Within r2SCAN meta-GGA, the (0001) facet of magnesium boron nitride (Mg₃BN₃) in P6₃/m (film thickness 6.7 Å) is found to have a specific surface energy of 0.78 J m-2.
A neutral H interstitial in RbMgH₂F in P4/mmm (40-site supercell, all Δμ = 0 relative to the elemental phases) was studied in MACE-MPA-0 (machine-learned potential), where its E_form equals 1.52 eV.
Within DFT (PBEsol), AuSb in Fm3̄m is found to have a lattice constant a of 5.654 angstrom.
Within DFT (PBEsol), the (100) surface of Sn2Si3C2Ge3 in I-4m2 (3.7 Å film) (remark: doubtful: the cells may differ in a second way, such as a distortion that only some of them made, so their differences needn't come from the stated change) is found to have a workfunction of 4.47 eV.
The (110) surface of Cs4KAu5 in P4/mmm (8.8 Å film) was studied in r2SCAN meta-GGA, where its mean nearest-neighbor separation equals 3.514 angstrom, its distance between the top and bottom atomic planes of the slab equals 6.084 angstrom and its shortest interatomic distance d_min equals 3.037 angstrom.
Within r2SCAN meta-GGA, the (001) surface of BaSr in I41/amd (9.6 Å film) is found to have a mean nearest-neighbor separation of 4.239 angstrom, a distance between the top and bottom atomic planes of the slab of 7.474 angstrom and a shortest interatomic distance d_min of 4.157 angstrom.
Within optB88-vdW, a substitutional Fe impurity at the Rh site in A15 Cr₃Rh (sublattice concentration 1/8) (remark: doubtful: it includes the strain energy of another functional's geometry) is found to have a substitution energy of 4.28 eV.
The (100) surface of TiVC in I-4m2 (8.2 Å film) was studied in HSE06 hybrid DFT, where its density of states within about 0.2 eV of the Fermi energy equals 0.389 states/eV per atom.
Within HSE06 hybrid DFT, Pb₃SeTe₂(010) in Pmmn (film thickness 6.4 Å) is found to have a calculated electronic band gap of 1.65 eV.
Ag₃ZnIn₈ in Pm3̄m was studied in PET-OMat-S (machine-learned potential), where its V/N equals 25.0 Å^3/atom.
The (110) surface of TaCu2Al in P4/mmm (4.0 Å film) was studied in r2SCAN meta-GGA, where its workfunction equals 4.29 eV.
Within r²SCAN+D3(BJ)-ATM, Zr₃Au₃Cu₂(101̄0) in P6̄2m (film thickness 17.8 Å) is found to have a workfunction of 4.44 eV.
A neutral Si-site vacancy (site 5 of 5) in Ge₆Si₅C₃ in Cm (28-atom simulation cell) was studied in HSE06 hybrid DFT, where its density of states within about 0.4 eV of the Fermi energy equals 0.088 states/eV per atom.
Within SevenNet-l3i5 (machine-learned potential), NiCuAl in Cmcm (remark: doubtful: it relaxed to a cell whose proportions differ from the given one's by over 8%) is found to have a frequency of the lowest Γ-point optical mode (negative values denote imaginary frequencies) of 47.52 cm^-1.
Within HSE06 hybrid DFT, a neutral Cr vacancy in ScTaCr4 in F-43m (24-atom cell) is found to have a density of states within about 0.4 eV of the Fermi energy of 0.643 states/eV per atom.
Within DFT (PBEsol), V₁₁Mo in Immm is found to have a density of states within about 0.4 eV of the Fermi energy of 1.507 states/eV per atom.